First-principles data

r²SCAN+rVV10 run on HZO (HfZrO4) (P-4m2) finished: maximum acousto-optic figure of merit M_2 for longitudinal waves = 1.31 10⁻¹⁵ s³/kg, Brillouin figure (n⁷p²/ρv)_max = 84.0 10⁻⁹ m² s/kg, pressure dependence of the mean index of refraction d⟨n⟩/dP = 1.16 10⁻³ per GPa, max. stress optical coefficient (SOC) = 4.41 per TPa
r²SCAN+U run on NiPtO3 (R-3), temperature: 300 (remark: without scattering by spins) finished: lattice thermal conductivity along the most conductive direction at 300 K (BTE, r2SCAN+U) = 30.01 W/(m K), r2SCAN+U BTE mean phonon thermal conductivity at 300 K neglecting phonon-isotope scattering = 26.61 W/(m K), BTE-calculated LTC along the a axis at 300 K using r2SCAN+U = 30.01 W/(m K), r2SCAN+U phonon thermal conductivity in the b direction at 300 K from the Boltzmann transport equation = 30.01 W/(m K), lattice thermal conductivity along the c axis at 300 K (BTE, r2SCAN+U) = 18.76 W/(m K)